Simulation summary

Task: estimate the optB88-vdW//r²SCAN+rVV10 result for the reaction [C6H5N]H* + Hf(NMe2)4 → [C6H5N]Hf(NMe2)3* + HNMe2 (Hf(NMe2)4 = tetrakis(dimethylamido)hafnium) at a full inhibitor layer of aniline (bound by aniline → C6H6N* + H*; 1.7 per nm²) on clean amorphous HfO2 (1.19 nm² periodic slab model) (remark: not checked against measurements; one patch of a glass that a learned potential made).
Answer: transition-state energy referenced to the reactants at infinite separation 0.16 eV, activation barrier relative to the adsorbed state 2.01 eV, E(adsorbed products) − E(separated reactants) -0.73 eV and overall reaction energy, separated reactants to separated products -0.43 eV